DFT results

Compound & Symmetry & System & Functional & Remark & Net magnetic moment [μB per atom] & experiment \\
\hline
Hf2Ti2VSe10 & C2/m & sheet, 2 layers & HSEsol & - & 0.1 & - \\
Fe-Co-Pt compound FeCo$_2$Pt & I$\bar{4}$m2, tetragonal & - & HISS & - & 1.9 & - \\
sanguite (KCuCl3) & P21/c & (010) surface, 13.7 Å film & r2SCAN & not the ground state & 0.2 & - \\
Sc4TiMnNi6 & P-3m1 & - & r2SCAN & - & 0.3 & - \\
Co2Ge & P4/nmm & (001) surface, 5.8 Å film & r2SCAN+rVV10 & - & 0.9 & - \\
Cs$_2$NaFeH$_6$ (cesium sodium iron hydride) & P$\bar{3}$m1, trigonal & (11$\bar{2}$0) surface, 9.2 Å thin film & HSEsol & - & 0.1 & - \\
Mn-Fe-Pt-Ni compound MnFe$_2$PtNi$_2$ & P4mm, tetragonal & (110) surface, 7.4 Å thin film & N12 & not the ground state & 1.8 & - \\
PbMn$_2$I$_6$ (lead manganese iodide) & C2/m, monoclinic & isolated sheet, 1 layer thick & HSE12s & - & 1.1 & - \\
Cr$_2$Ta$_2$C$_3$ (chromium tantalum carbide) & C2/m, monoclinic & (001) surface, 9.7 Å thin film & r2SCAN & - & 0.6 & - \\
Tb2Ni2Sn & P4/mbm & - & HSE06 & - & 2.5 & - \\
GdF3 & Pnma & (100) surface, 9.8 Å film & PBEsol+SOC & - & 1.7 & - \\
Mn-Pt-Ni compound MnPt$_5$Ni$_6$ & Cmmm, orthorhombic & (010) surface, 11.2 Å thin film & PBEsol & - & 0.7 & - \\
FeCo4 & R-3m & (0001) surface, 12.0 Å film & PBEsol & - & 2.0 & - \\
Co-Cu compound CoCu & R$\bar{3}$m, rhombohedral & (10$\bar{1}$1) surface, 6.4 Å thin film & HSE06 & - & 1.0 & - \\
Ir-Rh-Co compound IrRhCo$_2$ & I$\bar{4}$m2, tetragonal & (100) surface, 7.2 Å thin film & PBEsol & - & 0.9 & - \\
EuCo$_2$P$_2$ (europium cobalt phosphide) & I4/mmm, tetragonal & - & r2SCAN & doubtful: it relaxed to a cell whose proportions differ from the given one's by over 8% & 1.6 & - \\
MnGe$_2$ (manganese germanide) & I4/mcm, tetragonal & - & HSE06 & - & 0.9 & - \\
Ag₆La₇NdRh₂ & Fmm2 & - & PBEsol & - & 0.2 & - \\
TaNbMnB$_4$ (tantalum niobium manganese boride) & Imm2, orthorhombic & - & r2SCAN & - & 0.4 & - \\
NbFeSe$_2$ (niobium iron selenide) & P2$_1$/c, monoclinic & isolated sheet, 1 layer thick & HSE06+D3(BJ) & - & 0.5 & - \\
Ta$_2$TiO$_6$ (tantalum titanium oxide) & P4$_2$/mnm, tetragonal & (001) surface, 4.4 Å thin film & PBEsol & - & 0.0 & - \\
Cs$_2$Rh$_2$NiS$_4$ (cesium rhodium nickel sulfide) & - & (110)-oriented film, around 8 Å in thickness, indices relative to the ordered structure's axes, outermost S exchanged for O & PBEsol & - & 0.0 & - \\
ordered TaCo$_6$Al$_{0.5}$Ga$_{0.5}$ & I4/mmm, tetragonal & - & PBEsol & doubtful & 0.6 & - \\
Ba2HoNbO6 & Fm-3m & - & r2SCAN-L & - & 0.4 & - \\
RbUAuSe$_3$ (rubidium uranium gold selenide) & Cmcm, orthorhombic & (110) surface, 7.9 Å thin film & r2SCAN+SOC & - & 0.3 & - \\
HfVO$_4$ (hafnium vanadium oxide) & P2$_1$/c, monoclinic & (010) surface, 7.7 Å thin film & r2SCAN & - & 0.2 & - \\
Fe-Ni compound Fe$_4$Ni & R$\bar{3}$m, rhombohedral & - & PBEsol & doubtful & 0.4 & Fe0.8Ni0.2 (alloy): saturation moment per atom 2.22 μB \\
Ni-Au compound NiAu & P4/nmm, tetragonal & (001) surface, 6.9 Å thin film & PBEsol+SOC & - & 0.3 & - \\
FrRbMnF$_6$ (francium rubidium manganese fluoride) & F$\bar{4}$3m, cubic & (110) surface, 9.4 Å thin film & r2SCAN & - & 0.3 & - \\
Co2PtNi4 & Imm2 & (100) surface, 5.1 Å film & BEEF-vdW & - & 1.0 & - \\
Pu-Ni-Sn compound Pu$_2$Ni$_2$Sn & P4/mbm, tetragonal & - & r2SCAN & not the ground state & 2.0 & - \\
Ru2CoNi3 & P3m1 & (11-20) surface, 7.8 Å film & r2SCAN & - & 0.8 & - \\